compound	symmetry	case	functional	remark	result	lab value
CaGe3	I4/mmm	-	r2SCAN meta-GGA	-	formation energy from the elements -0.26 eV per atom	-
α-Ca3N2	-	(211) surface	r2SCAN meta-GGA	may be polar	specific surface energy 1.11 J/m^2	-
Co2FeSi	Fm-3m	-	r²SCAN+DMFT at 600 K with a fixed double counting, paramagnetic	-	Eg (DMFT, paramagnetic) 0.0 eV; largest single-axis instantaneous local moment from dynamical mean-field theory 2.69 μ_B; largest persistent on-site moment along one axis in the paramagnetic DMFT solution 2.47 μ_B	-
BaSe2S	P-421m	-	r²SCAN+rVV10	-	net spin moment 0.00 μ_B/atom	-
Fe3IrSi4	R3	-	r2SCAN meta-GGA	the magnetic order is undecided	highest magnetic moment on any atom 1.62 μ_B; Js 0.00 T; spin polarization ratio at the Fermi energy (absolute value) 0.00 %; energy by which FM order is favored over the best competing order -4 meV per magnetic atom	-
Ge2As2Te5	P-3m1	-	HSE06 hybrid DFT	-	calculated direct band gap 0.52 eV; calculated band gap with SOC 0.22 eV	-
NaCa3Fe3AlSi8O24	P1	-	r²SCAN+U	-	formation energy from the elements -2.97 eV per atom	-
Cs2SnO2	P-1	-	r²SCAN+rVV10	-	volume 27.3 A^3/atom	-
CaMnTi8(PO4)12	R-3	-	r²SCAN+U	the magnetic order is undecided	highest magnetic moment on any atom 4.36 μ_B; Js 0.06 T; energy by which FM order is favored over the best competing order 0.0 meV per magnetic atom	-
wurtzite ZnTe	-	-	HSE06+D3	-	net spin moment 0.00 μ_B/atom	-
Ge4Sb2Te7	R-3m	-	r²SCAN+rVV10	-	mass density 6.34 g/cm³; atomisation energy per atom 3.09 eV per atom	density 6.408 g/cm³ (trigonal, calculated from lattice parameters)
Ag3MnCl6	P21/c	-	HSE06 hybrid DFT	the magnetic order is undecided	highest magnetic moment on any atom 3.75 μ_B; Js 0.19 T; energy by which FM order is favored over the best competing order 0.0 meV per magnetic atom	-
Cs3PrSb2O6	P-3m1	-	HSE06 hybrid DFT	4f levels left out	calculated energy band gap 3.94 eV	-
LiSrP3O9	P-1	-	HSE06 hybrid DFT	-	calculated energy band gap 7.71 eV	-
defect chalcopyrite MgGa2Se4	-	(211) surface	r²SCAN+rVV10	-	specific surface energy 0.67 J/m^2	-
SnI2Br2	C2/c	(11-2) surface	r²SCAN+rVV10	-	specific surface energy 0.11 J/m^2	-
PbZrO4	P2/c	-	r2SCAN meta-GGA	-	elastic shear modulus 61 GPa; modulus of elasticity 161 GPa	-
alpha-VO(SO4)	P4/n	-	r²SCAN+U+rVV10	-	elastic shear modulus 57 GPa; modulus of elasticity 131 GPa	-
CaAlSiN3	Cc	-	HSE06 hybrid DFT	-	calculated direct band gap 4.76 eV	CaAlSiN3 (Cmc21): optical gap 5.3 eV (powder, absorption edge, approximate, diffuse reflection)
Sc5As4Te	P63/mmc	-	r2SCAN meta-GGA	-	elastic shear modulus 57 GPa; modulus of elasticity 141 GPa	-
Ta3Mn7FeAl	P3m1	(01-11) surface	r2SCAN meta-GGA	-	specific surface energy 2.32 J/m^2	-
VOF2	Cc	-	r²SCAN+U	-	bulk modulus B 27 GPa	-
Li2SrSiSe4	I-42m	-	r2SCAN meta-GGA	-	volume 23.7 A^3/atom	-
Pd5P	C2/m	-	r2SCAN meta-GGA	-	mass density 10.47 g/cm³; decomposition energy ΔEd (compound minus competing phases) 26 meV/atom; atomisation energy per atom 4.33 eV per atom; N(EF) 0.46 per eV per atom	-